Within DFT (r2SCAN), trigonal NaAgCdS2 (No. 156) is found to have a volumetric mass density of 4.68 g cm⁻³, an E_compound − E_competing phases of 26 meV per atom and a cohesive energy E_c of 2.93 eV/atom. Within HSE06+D3, cubic ThRhSb (No. 216) is found to have a magnetization M of 0.00 μB/atom.